PBEsol ΔSCF on r2SCAN+rVV10 geometries run on dried a-SiO2 with strained, exposed Si atoms and 1.4 free OH groups per nm², C atom (bonded to H, C and N; one of 2 alike) of intact adsorbed imidazole, coverage 0.69 per nm² (remark: not checked against measurements; one small patch, and a learned potential made the glass; the surface is metastable, as it has a lower form) finished: core-level C 1s binding-energy shift (relative to C bonded to H, C and N in gaseous imidazole, 1.37 and 1.37 Å from its heavy neighbours) = 1.72 eV